Computed values

We ran r²SCAN on PtAu5 (space group Cmmm) and found that its formation energy is 0.03 eV per atom.

When LaZnPO (space group P4/nmm, No. 129) is calculated with r²SCAN, the distance to the next valence band is 0.00 eV.

We ran r²SCAN on Ni₂PtGa (space group P4/mmm, No. 123) and found that its electrons per atom (filled shells, Ni 3d) is 8.8, its band centre from the Fermi level (filled shells, Ni 3d) is -1.77 eV, its electrons per atom (filled shells, Pt 5d) is 9.0, its band centre from the Fermi level (filled shells, Pt 5d) is -3.90 eV, its electrons per atom (filled shells, Ga 4s) is 1.3 and its band centre from the Fermi level (filled shells, Ga 4s) is -7.33 eV.

We ran HSE06 on BaAl₄S₇ (space group Pmn2₁, No. 31) and found that its calculated band gap is 4.16 eV.